Computed values

Within PBEsol, harmonic, Ca2BN2(N3) in R-3m is found to have a PBEsol frequency of the lowest zone-center optical mode (imaginary given as negative) of 45 cm-1, a highest zone-centre vibrational frequency in PBEsol neglecting LO–TO splitting of 2187 cm-1, a min ωph(q) over cell-doubling q (PBEsol, < 0 if imaginary) of 13 cm-1, a largest imaginary phonon frequency from PBEsol (shown as negative, 0 if none) of 0 cm-1, a maximum phonon frequency (PBEsol) of 2228 cm-1 and a PBEsol mean phonon frequency ⟨ω⟩ of 503 cm-1.